Computed values

We ran rev-vdW-DF2 on the band of the Ga-O stretch of OH bonded to Ga (mixed with the motion of the slab's own bonds; the higher in wavenumber of 2 such; one mode per cell) at the reacting site after the step O-H* + AlMe3 → O-AlMe2* + CH4 on a-InGaZnO<sub>4</sub> terminated by OH at an areal density of 6.9 nm⁻² (1.2 nm² cell) (remark: such values missed their lab check in r2SCAN+rVV10; one small patch, and a learned potential made the glass; the product may have lower forms) and found that its harmonic frequency is 641 cm-1.
We ran PBEsol ΔSCF on r2SCAN+rVV10 geometries on an O atom (in HO3Ru; bonded to H and Ru, and to Ge of the surface) of reacted RuO4 (split into GeHO3Ru (with GeH from the slab, on Ge) and O (on Ge)) on Ge(100)-(2×1):H with H–Ge–Ge–H dimers (coverage 0.78 per nm²) (remark: not checked against measurements; other products may be lower; less sure, as electrons probably drifted into a level that the hole pulls down) and found that its O 1s XPS chemical shift referenced to the O atom bonded to Ru in the free RuO<sub>4</sub> molecule is -3.42 eV.